Within GGA-PBEsol, a neutral interstitial N atom (N(i)) in YNb2Fe2 in I4/mmm, tetragonal (25-atom cell, from the pure elements) is found to have an E_f of -1.69 eV.
NbWMo in C2/m, monoclinic was studied in HISS+SOC, where its DOS within ~0.2 eV of EF equals 0.362 states/eV per atom.
Within DFT-LDA, Ti3Ni3Ge2Si(10-10) surface in P-62m, hexagonal (21.3 Å film) (remark: doubtful: it includes the strain energy of another functional's geometry) is found to have a surface energy per unit area of 2.62 J m-2.
Substitutional C on the N site (C(N)) (site 1 of 2) in Ga5AlN2P4 in Cm, monoclinic (1 in 6) was studied in r²SCAN, where its unit-cell parameter a equals 13.63 Å, its lattice parameter b equals 3.587 Å, its cell parameter along the c axis equals 8.662 Å, its average nearest-neighbor distance at the 4-coordinate dopant site equals 2.013 Å and its relative change in volume per atom equals 0.161 %.
Within TASK, a neutral Sr vacancy (V(Sr)) in SrCaZn2Si2 in P-3m1, trigonal (24-atom cell) is found to have a DOS within ~0.4 eV of EF of 0.358 states/eV per atom.
In3Ga3SeTe5 in Cm, monoclinic was studied in PBEsol+D3(BJ) (remark: doubtful: it includes the strain energy of another functional's geometry), where its formation energy per atom equals -0.25 eV/atom.
Within GGA-PBEsol, a (001) slab of Pb3S2Br2 (about 8 Å thick (on the ordered crystal's own axes), with Cl for the outermost Br) is found to have an EA of 3.80 eV.
Within DFT-LDA, La3Cu2Sn2(100) surface in Immm, orthorhombic (8.8 Å film) is found to have a net magnetization of 0.00 μB per atom.
The (100) surface of Rh2Si in Pnma (8.0 Å film) was studied in HSE (remark: doubtful: it includes the strain energy of another functional's geometry), where its surface energy per unit area equals 2.36 J m-2.
YFePdSi2 in I-4m2 was studied in GGA-PBEsol, where its elastic stiffness c33 equals 263.7 GPa, its elastic stiffness c44 equals 99.80 GPa, its Poisson's ratio (Voigt–Reuss–Hill average) equals 0.256, its polycrystalline P-wave velocity equals 6.444 km s⁻¹, its shear sound speed (polycrystalline) equals 3.692 km s⁻¹ and its Debye temperature derived from elastic moduli equals 490.4 K.
Within optPBE-vdW, neutral antisite Au on the Mg sublattice (Au(Mg)) in MgAuF5 in P-1, triclinic (28-atom cell, from the pure elements) (remark: doubtful: it includes the strain energy of another functional's geometry) is found to have an E_f of 9.10 eV.
Within SCAN+rVV10, ScTiCo4Ga6 in Amm2, orthorhombic (remark: doubtful: the average over energy may be far from the value at the Fermi level itself, and can even change the other way) is found to have a DOS within ~0.4 eV of EF of 0.562 states/eV per atom.
RbTlZn2Sb2 in P-3m1, trigonal was studied in r²SCAN, where its harmonic mean of the directional hole effective masses equals 0.200 m_0.
Within rev-vdW-DF2, neutral antisite Ir on the Pt sublattice (Ir(Pt)) in LaIr3Pt2 in P6/mmm, hexagonal (36-atom cell, from the pure elements) (remark: doubtful: it includes the strain energy of another functional's geometry) is found to have an E_f of 0.68 eV.
A two-dimensional crystal of GeSb2Se4 in R3m, rhombohedral (1 layer) was studied in DFT-LDA, where its formation energy per atom equals -0.20 eV/atom.
Within DFT-LDA, neutral antisite Te on the S sublattice (Te(S)) (site 2 of 3) in Pb2Cd2S3Te in Pm, monoclinic (32-atom cell, from the pure elements) (remark: doubtful: it includes the strain energy of another functional's geometry) is found to have an E_f of 0.51 eV.
Within PET-OMat-S (machine-learned potential), the (010) surface of Ti2VSi2Ge in Cmmm (4.3 Å film) is found to have a surface energy per unit area of 0.96 J m-2.
Within GGA-PBEsol, Mn3Fe in P63/mmc, hexagonal is found to have a DOS within ~0.2 eV of EF of 1.223 states/eV per atom.
BaSr2Mg2In2(11-20) surface in R-3m, rhombohedral (13.0 Å film) was studied in HSE, where its workfunction equals 3.15 eV.
ordered Sn0.2Si0.8 in Imm2, orthorhombic was studied in GGA-PBEsol, where its calculated band-gap energy equals 0.16 eV.
RuCoGa2(110) surface in Fm-3m, cubic (6.2 Å film) was studied in r²SCAN, where its workfunction equals 4.76 eV.
Within SCAN+rVV10, substitutional Cd on the Bi site (Cd(Bi)) in BiSb5Te9 in P3m1, trigonal (1 in 4) is found to have a calculated largest gap near EF of 0.282 eV and a calculated energy separation between the highest filled and lowest empty states of 0.000 eV.
Substitutional Ta on the Zr site (Ta(Zr)) in NaZr2AsTe2 in R-3m, rhombohedral (1 in 8) was studied in MS0 (remark: doubtful: it includes the strain energy of another functional's geometry), where its substitution energy equals 2.24 eV.
Ba9Ga4(001) surface in I4/m, tetragonal (8.4 Å film) was studied in r²SCAN, where its DOS within ~0.2 eV of EF equals 0.971 states/eV per atom.
Within DSH, CaC4O4 in I41/amd, tetragonal is found to have a calculated largest gap near EF of 7.920 eV and a calculated energy separation between the highest filled and lowest empty states of 7.920 eV.
Within r²SCAN, SnSi8C in Cm, monoclinic is found to have a unit-cell parameter a of 19.77 Å, a lattice parameter b of 3.742 Å, a cell parameter along the c axis of 5.350 Å, a ρ of 3.094 g/cm^3, a mean distance to the closest neighbouring atom of 2.215 Å and a conventional unit cell angle β of 105.4 °.
Within r²SCAN, ScRu3Sn2 in P-3m1, trigonal is found to have a calculated band-gap energy of 0.00 eV.
Co2Pt(001) surface in I41/amd, tetragonal (5.5 Å film) was studied in PBEsol+SOC (remark: doubtful), where its net magnetization equals 1.40 μB per atom.
TiTa2NbC4(110) surface in P4mm, tetragonal (6.6 Å film) was studied in r²SCAN (remark: doubtful), where its workfunction equals 3.38 eV.
Pd6AgBi in P4/mmm was studied in PBEsol+DMFT, where its maximum PM-phase persistent d-shell moment equals 0.024 μB, its largest instantaneous d-shell magnetic moment equals 0.634 μB and its m*/m_band equals 1.050.
A two-dimensional crystal of In2Ga2Se3Te in Pm, monoclinic (3 layers) was studied in r2SCAN+D3(BJ) (remark: doubtful), where its EA equals 4.80 eV.
A two-dimensional crystal of AuGaTe2 in Ibam, orthorhombic (1 layer) was studied in HSE06+D3(BJ), where its effective mass of electrons equals 0.23 m_0.